First-principles data

LAK on r2SCAN geometries gives a Ga atom (with a share of the trapped electrons; neighbours O at 1.90, 1.90, 2.02 and 2.18 Å; nearest metal In at 2.65 Å; 1.71 Å from the defect) at an O vacancy with one H 3.3 Å away (charge -1; as H on metal; the missing O was bonded to 1 In and 2 Ga; the metals nearest to the vacant site are In at 1.5 Å, Ga at 1.7 Å, Ga at 2.7 Å, Ga at 3.5 Å and In at 3.7 Å) in amorphous indium-gallium oxide (1:1 In:Ga) (remark: such values missed their lab check; a learned potential made the glass; metals trap two of the electrons, and in HSE06 such forms are almost never as stable as charge +1) a ⁷¹Ga quadrupole coupling C_Q (eQV_zz/h) of 12.5 MHz and a quadrupole asymmetry parameter η of 0.52. HSE06 on r2SCAN geometries predicts that a Ga atom (bonded to 4 O at 1.80 to 1.86 Å) in a-Ga2O3 (non-defective cell, melt-quench realization 5) (remark: such values missed their lab check; a learned potential made the glass) has a ⁷¹Ga quadrupole coupling C_Q (eQV_zz/h) of 13.4 MHz. LAK on r2SCAN geometries predicts that a Ga atom (bonded to 6 O; 3.73 Å from the defect) at an O vacancy (charge 0; the missing O was bonded to 1 In and 2 Ga; nearest metals Ga at 1.6 Å, In at 1.7 Å, Ga at 1.9 Å, Ga at 3.0 Å and Ga at 3.4 Å) in amorphous In-Ga oxide (In:Ga = 1:2) (remark: such values missed their lab check; a learned potential made the glass) has a ⁷¹Ga quadrupole coupling C_Q (eQV_zz/h) of 6.7 MHz. r2SCAN predicts that a Ga atom (bonded to 5 O at 1.85 to 2.29 Å) in amorphous indium-gallium oxide (2:1 In:Ga) (non-defective cell, melt-quench realization 4) (remark: such values missed their lab check; a learned potential made the glass) has a ⁷¹Ga quadrupole coupling C_Q (eQV_zz/h) of 19.6 MHz and a quadrupole asymmetry parameter η of 0.78. r2SCAN gives a Ga atom (bonded to 4 O; 3.96 Å from the defect) at an O vacancy (charge 0; the missing O was bonded to 1 In and 2 Ga; nearest metals Ga at 1.3 Å, Ga at 1.4 Å, In at 2.6 Å, Ga at 3.3 Å and In at 3.7 Å) in amorphous In-Ga oxide (In:Ga = 1:5) (remark: such values missed their lab check; a learned potential made the glass; the sign means little, as η is near 1) a ⁷¹Ga quadrupole coupling C_Q (eQV_zz/h) of 15.4 MHz and a quadrupole asymmetry parameter η of 0.91. r2SCAN predicts that a Ga atom (bonded to 5 O; 3.65 Å from the defect) at an O vacancy holding one H (charge +1; as H on metal; the missing O was bonded to 3 Ga; nearest metals Ga at 1.9 Å, Ga at 2.0 Å, Ga at 2.1 Å, Ga at 3.0 Å and Ga at 3.5 Å) in amorphous gallium-zinc oxide (5:1 Ga:Zn) (remark: such values missed their lab check; a learned potential made the glass) has a ⁷¹Ga quadrupole coupling C_Q (eQV_zz/h) of 9.8 MHz and a quadrupole asymmetry parameter η of 0.60. r2SCAN predicts that a Ga atom (bonded to 4 O; 3.89 Å from the defect) at interstitial H (charge -1; as H on metal; nearest metals Ga at 1.6 Å, In at 2.1 Å, Zn at 2.9 Å, Zn at 3.4 Å and Zn at 3.4 Å) in amorphous In-Ga-Zn oxide (In:Ga:Zn = 1:2:1) (remark: such values missed their lab check; a learned potential made the glass; usually not the lowest form at this charge; includes a lasting rearrangement of the glass) has a ⁷¹Ga quadrupole coupling C_Q (eQV_zz/h) of -10.6 MHz and a quadrupole asymmetry parameter η of 0.79. r2SCAN predicts that a Ga atom (bonded to 4 O; 3.28 Å from the defect) at interstitial H (charge +1; as a hydroxyl; nearest metals Ga at 2.5 Å, In at 2.6 Å, Zn at 2.7 Å, In at 2.8 Å and Ga at 2.8 Å) in amorphous In-Ga-Zn-O (In:Ga:Zn = 2:3:1) (remark: such values missed their lab check; a learned potential made the glass) has a ⁷¹Ga quadrupole coupling C_Q (eQV_zz/h) of -15.6 MHz and a quadrupole asymmetry parameter η of 0.82. r2SCAN predicts that a Ga atom (bonded to 4 O at 1.82 to 1.88 Å) (the highest in coupling of 3 such) in amorphous In-Ga-Zn oxide (In:Ga:Zn = 1:4:1) (defect-free, quenched sample 4) (remark: such values missed their lab check; a learned potential made the glass) has a ⁷¹Ga quadrupole coupling C_Q (eQV_zz/h) of 17.8 MHz and a quadrupole asymmetry parameter η of 0.56. r2SCAN predicts that a Ga atom (neighbours O at 1.86, 1.87 and 1.88 Å; H at 1.57 Å; nearest metal Zn at 3.15 Å; 1.57 Å from the defect) at an O vacancy with one H 3.5 Å away (charge -1; as H on metal; the missing O was bonded to 1 Ga and 3 Zn; the metals nearest to the vacant site are Zn at 1.5 Å, Ga at 1.7 Å, Zn at 2.0 Å, In at 3.3 Å and Ga at 3.5 Å) in amorphous In-Ga-Zn-O (In:Ga:Zn = 3:2:1) (remark: such values missed their lab check; a learned potential made the glass; metals trap two of the electrons, and in HSE06 such forms are almost never as stable as charge +1) has a ⁷¹Ga quadrupole coupling C_Q (eQV_zz/h) of -14.8 MHz and a quadrupole asymmetry parameter η of 0.77. LAK on r2SCAN geometries predicts that a Ga atom (neighbours O at 1.80, 1.89 and 1.90 Å; H at 1.60 Å; nearest metal Zn at 3.05 Å; 1.6 Å from the defect) at an O vacancy holding one H (charge -1; as H on metal; the missing O was bonded to 3 In and 1 Ga; nearest metals In at 2.0 Å, Ga at 2.1 Å, In at 2.2 Å, In at 2.2 Å and Zn at 3.3 Å) in amorphous In-Ga-Zn-O (In:Ga:Zn = 3:1:2) (remark: such values missed their lab check; a learned potential made the glass; it may ionize in a larger cell; metals trap two of the electrons, and in HSE06 such forms are almost never as stable as charge +1) has a ⁷¹Ga quadrupole coupling C_Q (eQV_zz/h) of 26.5 MHz and a quadrupole asymmetry parameter η of 0.71. HSE06 on r2SCAN geometries predicts that a Ga atom (bonded to 4 O; 2.91 Å from the defect) at interstitial H (charge -1; as H on metal; nearest metals Zn at 1.6 Å, Ga at 1.8 Å, Ga at 2.9 Å, Zn at 3.1 Å and Zn at 3.2 Å) in amorphous Ga-Zn oxide (Ga:Zn = 2:1) (remark: such values missed their lab check; a learned potential made the glass; usually not the lowest form at this charge) has a ⁷¹Ga quadrupole coupling C_Q (eQV_zz/h) of -21.8 MHz. r2SCAN predicts that a Ga atom (bonded to 4 O at 1.81 to 1.88 Å) in amorphous gallium-zinc oxide (1:1 Ga:Zn) (non-defective cell, melt-quench realization 3) (remark: such values missed their lab check; a learned potential made the glass) has a ⁷¹Ga quadrupole coupling C_Q (eQV_zz/h) of -6.7 MHz and a quadrupole asymmetry parameter η of 0.62. r2SCAN gives a Ga atom (bonded to 4 O; 2.25 Å from the defect) at interstitial H (charge -1; as a hydroxyl; nearest metals Ga at 2.2 Å, Zn at 2.3 Å, In at 2.4 Å, In at 3.0 Å and In at 3.0 Å) in amorphous In-Ga-Zn-O (In:Ga:Zn = 2:1:1) (remark: such values missed their lab check; a learned potential made the glass; it may ionize in a larger cell; metals trap two of the electrons, and in HSE06 such forms are almost never as stable as charge +1) a ⁷¹Ga quadrupole coupling C_Q (eQV_zz/h) of 27.1 MHz and a quadrupole asymmetry parameter η of 0.35. r2SCAN predicts that a Ga atom (bonded to 4 O at 1.82 to 1.90 Å) in amorphous In-Ga-Zn-O (In:Ga:Zn = 2:1:3) (non-defective cell, melt-quench realization 4) (remark: such values missed their lab check; a learned potential made the glass; the sign means little, as η is near 1) has a ⁷¹Ga quadrupole coupling C_Q (eQV_zz/h) of 14.0 MHz and a quadrupole asymmetry parameter η of 0.92. LAK on r2SCAN geometries predicts that a Ga atom (bonded to 4 O; 3.30 Å from the defect) at an O vacancy holding one H (charge +1; as H on metal; the missing O was bonded to 1 Ga and 3 Zn; nearest metals Ga at 1.8 Å, Zn at 2.0 Å, Zn at 2.3 Å, Zn at 2.8 Å and Ga at 3.4 Å) in amorphous In-Ga-Zn oxide (In:Ga:Zn = 1:3:6) (remark: such values missed their lab check; a learned potential made the glass) has a ⁷¹Ga quadrupole coupling C_Q (eQV_zz/h) of 14.8 MHz.